| Crystal | System | Theory | Remark | Distance of the departing nitrogen atom from the attacked silicon atom [Å] | Si···S separation of the attacked centre and the guest molecule's S [Å] | Distance between the S of the molecule and the transferred H [Å] | Distance d(N–H) between the leaving and transferred atoms [Å] |
|---|---|---|---|---|---|---|---|
| amorphous SiOCN with 11% H (modelled as Si40O40N18C10H14) | reaction Si-N + H2S → Si-SH + H-N of one molecule with one Si-N bond, at one 1.74 Å bond picked for a low transition state, with the attacked Si bonded to 1 O, 1 N and 2 C, and the leaving N to 1 H and 2 Si at angles of 113° and 121° to the bond, in the product | r²SCAN+rVV10 | the glass is a bond-switching model; the attacked bond doesn't fully break | 1.92 | 2.40 | 2.39 | 1.03 |